Calculated properties

1. reaction of Sn(OH)$_{3}$(OSnF$_{2}$(OH)) with HF in water to yield SnF$_{3}$(OH) and Sn(OH)$_{4}$, undissociated molecules at 1 mol/L in pure water, no explicit solvent: DLPNO-CCSD(T)/CBS//B3LYP-D4 plus ωB97M-V/SMD solvation (remark: checked against only a few measurements; the continuum hydrates HF too weakly) ΔG at 25 °C -17.5 kJ/mol
2. reaction H$_{3}$PO$_{4}$ + W(O)$_{2}$(OH)(NHW(O)$_{2}$(OH)) → W(O)$_{2}$(OH)(OP(O)(OH)$_{2}$) + W(O)$_{2}$(OH)(NH$_{2}$) in aqueous solution, undissociated molecules at 1 mol/L in pure water, no explicit solvent: ωB97M-V/C-PCM//B3LYP-D4 (remark: checked against only a few measurements) ΔG at 25 °C -30.3 kJ/mol